r2SCAN+rVV10 predicts that one H2 molecule in hydrogenated amorphous silicon, with 10% H (modelled as H12Si108) (at one cell's lowest site, centred 2.32 Å from the nearest atom of the undisturbed glass, closest contact H to H 2.17 Å) (remark: not checked against measurements; a learned potential made the glass) has a gas insertion energy E_ins (w.r.t. the free gas, negative for binding) of -0.07 eV and a zero-point energy correction to the solution energy of 0.06 eV.